Crystal; Space group; Case; Method; Direction-averaged hole mass m_h (harmonic mean) [m0]
HfSSe; P3m1; sheet, 2 layers; PBE+D3(BJ); 0.210